First-principles data

* In₂Zn₃O₆ (space group P2₁/m): r2SCAN meta-GGA formation energy -1.69 eV/atom
* CdBa₂Se₃ (space group Pnma): r2SCAN+rVV10 formation energy -1.87 eV/atom